First-principles data

We ran PBEsol ΔSCF on r2SCAN+rVV10 geometries on a Br atom (bonded to H, and to Si of the surface) of intact adsorbed HBr on bare (10-10) β-Si<sub>3</sub>N<sub>4</sub> (adsorbate coverage of 0.76 per nm²) (remark: its lab check passed, but had no case like this; at best metastable, as a reacted form is lower; less sure, as electrons probably drifted into a level that the hole pulls down) and found that its Br 3d5/2 core ionization energy (relative to the vacuum level of the surface with no adsorbate, calibrated using one experimental peak) is 77.82 eV.